1. bronze-phase TiO2 (110), 7.1 Å slab: PBEsol average nearest-neighbor distance 1.819 Å, z_max − z_min of the slab's atomic positions 6.289 Å, minimum distance between any two atoms 1.754 Å